Calculated properties

H-passivated Si(100)-2×1 surface made up of H–Si–Si–H dimers, band of the Si-H stretch of SiH bonded to three Si (one mode per cell) at the reacting site before the step Si-H* + SiPh(OMe)3 → Si-SiPh(OMe)2* + MeOH, in-plane cell area of 1.2 nm² by r2SCAN+rVV10 => harmonic wavenumber 2156 cm-1, anharmonic wavenumber (Morse estimate) 2075 cm-1, harmonic wavenumber with D in place of H 1551 cm-1
complex of WH4(O) with SiH3Cl formed when WH3(O)Cl and SiH4 exchange ligands in the gas phase, multiplicity = 1 by ωB97X-V => W-Cl distance (bond that the reaction breaks) 4.33 Å, W-Cl Mayer bond order (bond that the reaction breaks) 0.03, Si-H distance (bond that the reaction breaks) 1.94 Å, Si-H Mayer bond order (bond that the reaction breaks) 0.28, W-H distance (bond that the reaction forms) 1.76 Å, W-H Mayer bond order (bond that the reaction forms) 0.65
a-InGaZnO4, Zn atom (bonded to 4 O; 3.08 Å from the defect) at interstitial H (charge +1; as a hydroxyl; nearest metals In at 2.5 Å, Zn at 2.5 Å, Zn at 2.5 Å, Ga at 2.8 Å and Zn at 3.1 Å) by LAK on r2SCAN geometries (remark: such values missed their lab check; a learned potential made the glass) => quadrupole coupling C_Q of ⁶⁷Zn -18.6 MHz
unsupported (101) nanosheet comprising 6 cationic layers of t-Hf0.5Zr0.5O2 (P42/nmc), indexed on a 3.6 × 3.6 × 5.2 Å cell, Hf and Zr in alternate planes, with 2 H2O taken up on each face, doped with 1 Si for Hf per 45 Å² cell, dopants in the second cation layer at the face with the higher vacuum level before doping by r2SCAN+rVV10 (remark: not checked against measurements) => mean effective coordination number of Si 4.0, mean bond length of Si 1.678 Å, mean Bader charge of Si 3.21 e, mean change in the bond vectors far from the dopants 0.03 Å
Mo(110) with no preadsorbed species, band of the antisymmetric deformation of CH3 bonded to Mo and Si (mixed with the umbrella of CH3 bonded to Mo and Si; the lower in wavenumber of 2 such; one mode per cell) at the reacting site after the step SiMe3(NMe2) → SiMe3* + NMe2*, in-plane cell area of 1.1 nm² by r2SCAN+rVV10 (remark: such values missed their lab check in r2SCAN+rVV10; the product may have lower forms) => harmonic wavenumber 1313 cm-1, harmonic wavenumber with D in place of H 950 cm-1
aqueous-phase scission of the tin–oxygen bond in Sn(OH)3-OSn(OH)3 (a molecular model for SnO2) by H3PO4, with 3 extra explicit water molecules and 1 M etchant, route where the new group first attaches to the metal by r2SCAN-D4/SMD//B3LYP-D4 (remark: this method missed its lab check; includes the metal's uptake of water; the metal may hold too few waters; forms with a further bridge, which can be much lower, were left out) => Gibbs energy of the reactant complex relative to the separated reactants (25 °C) -95.1 kJ/mol, Gibbs energy of the intermediate relative to the separated reactants (with the bond whole and a new group other than water on the metal, 25 °C) -131.1 kJ/mol, Gibbs energy of the second transition state relative to the separated reactants (Sn-O breaks, 25 °C) -83.3 kJ/mol, Gibbs energy of the product complex relative to the separated reactants (25 °C) -114.6 kJ/mol
monoclinic hafnium oxide, Y–Cu complex (Y_Hf–Cu_i), charge -1, spin 1/2, about C1 symmetry, nucleus: Cu with 3 O at 1.94 to 2.19 Å and 4 Hf at 2.57 to 2.75 Å, part of the defect and with the most spin by r2SCAN on HSE06 geometries (remark: this charge is never the stable one) => net spin on the atom (in its Voronoi cell) 0.269 electrons
Cu in place of Si at the MoSi2(110) (tetragonal) / TaN(0001) (WC-type, Ta-terminated) coincidence interface, solute coverage 1 atom per 0.71 nm², 4:9 coincidence cell, 0.1° rotation, TaN strained 2.8% and 2.5% by RPBE (remark: not checked against measurements; an idealized interface, with no sites tried inside the TaN) => segregation energy from a substitutional site in bulk MoSi2 (negative if bound) (most stable site) -0.97 eV
bare TiN(100), Co atom (bonded to 3 C and H, and to N of the surface) of intact adsorbed CoCp(CO)2, coverage 0.86 per nm² by PBEsol ΔSCF on r2SCAN+rVV10 geometries (remark: not checked against measurements; partly dissociated, with a bond stretched by over 18%; less sure for a transition metal in a compound) => core-level Co 2p3/2 binding-energy shift (relative to Co bonded to 7 C in gaseous CoCp(CO)2, after adding the adsorbate-free surface's work function) -4.23 eV
interstitial Si near the interface of HfO2/SiO2 on Si(001), 1.7 Å into the amorphous SiO2 from interface 2, the first interface of SiO2 with HfO2, bonded to 2 O at charge +2, bonded to 3 O + 1 Si at charge 0 by HSE (remark: one site in one model; the defect moves or rebonds away from this site) => net spin moment (charge state 0) 0.00 μB, length of the Si atom's shortest bond, to O (charge state 0) 1.609 Å, intrinsic atomic orbital (IAO) charge of the Si atom (charge state 0) 1.28 e
CH3CH2CH2CH3 adsorbed on the Ir(100) surface by detailed balance with unit sticking on optB88-vdW//rev-vdW-DF2 (remark: the same calculation in rev-vdW-DF2 missed its lab check on binding energies) => log10 of the desorption rate constant in s⁻¹ (200 °C) 8.8, log10 of the desorption rate constant in s⁻¹ (300 °C) 10.0, log10 of the desorption rate constant in s⁻¹ (400 °C) 10.8
α-cristobalite SiO2 (101) with a trimethylsiloxy grafting density of 2.4 nm⁻² and a surface OH density of 2.4 nm⁻², C atom (in a molecule with no bond to the surface; bonded to 3 H and Hf) of intact adsorbed Hf(MeCp)2Me(OMe), adsorbed at a surface density of 0.61 × 10¹⁴ per cm² by r2SCAN on r2SCAN+rVV10 geometries (remark: one of several forms of this termination) => Bader charge of C (ground state) -0.38 e, Bader charge of C (with the core hole, counting its charge) -1.21 e, adsorbate's gain of Bader electrons with the core hole (which overstates the charge transfer) 0.04
Ta2C (space group P-3m1), Hf migration by the vacancy mechanism, on Ta's site, paired with a vacancy of Ta by RPBE on r2SCAN geometries (remark: not checked against measurements) => solute-vacancy binding energy (positive if they attract) 0.20 eV
AlSb (F-43m) at a substitutional Ge doping level of 5.4×10²⁰ cm⁻³ (Al-site dopant fraction x = 3.12%), periodically repeated neutral impurity, at the pure host's r2SCAN+rVV10 lattice constants, SOC not included by TASK on r2SCAN geometries (remark: not checked against measurements) => shift of the valence band edge on doping (aligned at the host's cores) -0.013 eV, spectral weight kept by the valence band edge 100 %, share of the valence band edge on Ge 0.6 %, spin splitting of the valence band edge (minority minus majority) 0.015 eV, shift of the conduction band edge on doping (aligned at the host's cores) -0.002 eV, spectral weight kept by the conduction band edge 90 %
rutile tin dioxide (space group P42/mnm), In–Sb complex (In_Sn–Sb_Sn), charge +1, spin 1/2, about Cs symmetry, nucleus: Sn with 6 O at 1.99 to 2.15 Å, 2.15 Å from the atom with the most spin by PBEsol on HSE06 geometries (remark: the isotropic part lacks core polarization) => isotropic ¹¹⁹Sn hyperfine coupling a 126 MHz, axial ¹¹⁹Sn hyperfine coupling b (A∥ = a + 2b) 2.57 MHz
(-111)-oriented HfF4 surface, ligand transfer F* + AlCl(CH3)2 → Cl* + AlF(CH3)2, which hands Cl to a top Hf atom (originally bonded to 6 F), surface area of 1.78 nm² per cell by HSE06-D3(BJ)//r2SCAN+rVV10 (remark: not checked against measurements) => adsorption energy before reaction (negative if bound) -1.64 eV, reaction energy (from the separated reactants to the separated products) -0.03 eV, reaction energy (from the separated reactants to the adsorbed products, before desorption) -1.57 eV, desorption energy of the gaseous product 1.54 eV
zinc-blende GaAs (space group F-43m), O on As's site next to interstitial H, charge +1, spin 1/2, about Cs symmetry, nucleus: Ga with 1 H at 2.26 Å and 3 As at 2.43 to 2.45 Å, with the most spin by PBEsol on HSE06 geometries (remark: this charge is never the stable one) => net spin on the atom (in its Voronoi cell) 0.249 electrons
indium zinc oxide (amorphous, 5 In per 1 Zn), Zn atom (bonded to 4 O; 3.56 Å from the defect) at an O vacancy (charge +2; the missing O was bonded to 4 In; nearest metals In at 1.8 Å, In at 2.4 Å, In at 2.9 Å, In at 3.0 Å and Zn at 3.2 Å) by r²SCAN (remark: such values missed their lab check; a learned potential made the glass) => quadrupole coupling C_Q of ⁶⁷Zn 12.7 MHz, field-gradient asymmetry η 0.81
a-Ga2O3, Ga atom (bonded to 5 O; to 4 O without the defect; 3.43 Å from the defect) at an O vacancy (charge +2; the missing O was bonded to 3 Ga; nearest metals Ga at 1.9 Å, Ga at 1.9 Å, Ga at 2.0 Å, Ga at 3.1 Å and Ga at 3.2 Å) by r²SCAN (remark: such values missed their lab check; a learned potential made the glass) => quadrupole coupling C_Q of ⁷¹Ga 14.7 MHz, field-gradient asymmetry η 0.29
a single Sn adatom on W(100) by GGA-PBEsol (remark: the same calculation in r2SCAN+rVV10 missed its lab check on barriers) => hopping diffusion barrier in the easiest direction 1.230 eV, hopping diffusion barrier in the second easiest direction 1.514 eV, barrier for exchange with a surface atom 1.706 eV
wurtzite gallium nitride, Fe–Sn complex (Fe_Ga–Sn_Ga), spin state with total moment 5 μB for defect charge +1 and 4 μB for defect charge 0, metastable form of the defect at charge 0 by HISS (remark: such barriers missed their lab check, and real ones can be far lower) => classical capture barrier from the configuration-coordinate curves (electron capture at charge +1) 0.64 eV, Marcus capture barrier (electron capture at charge +1) 0.55 eV, classical capture barrier from the configuration-coordinate curves (hole capture at charge 0) 1.11 eV, Marcus capture barrier (hole capture at charge 0) 1.14 eV
bare (111)-oriented aluminum surface, Cl atom (in Cl3W; bonded to W, and to Al of the surface; one of 3 alike) of the adsorbed product of the step WCl4* → WCl3* + Cl* (earlier: WCl5 dissociates at its bond to Cl), adsorbed at a surface density of 0.91 × 10¹⁴ per cm² by RPBE ΔSCF on r2SCAN+rVV10 geometries (remark: its lab check passed, but had no case like this; the product may have lower forms) => core-level Cl 2p3/2 binding energy (from the Fermi level, calibrated to one measured line) 198.99 eV
Si3≡Si• dangling bond near the SiO2/Si(001) interface, 0.7 Å into the Si from interface 2, total charge +1, reaction: Si-H → bare Si + H in a nearby bond by HSE06 + transition-state theory with a kT/h prefactor (remark: one path at one site in one model; the products have a lower arrangement; this method missed its lab check) => log10 of the zero-point-corrected reverse rate per second (at 125 °C) 9.5, log10 of the zero-point-corrected reverse rate per second (at 400 °C) 11.1
Al3Ru2 (space group I4/mmm), Ag solute, chemical-potential range limited by precipitation of the pure elements or by vacancies forming spontaneously, without other compounds as competing phases by PBEsol on r2SCAN geometries (remark: the same calculation in r2SCAN missed its lab check; this route is in doubt) => equilibrium activation energy of diffusion by Ru vacancies, from its most stable site (Ru-rich) 5.52 eV, equilibrium activation energy of diffusion by Al vacancies, from its most stable site (Ru-rich) 2.91 eV, equilibrium activation energy of diffusion by Ru vacancies, from its most stable site (Al-rich) 3.84 eV, equilibrium activation energy of diffusion by Al vacancies, from its most stable site (Al-rich) 6.83 eV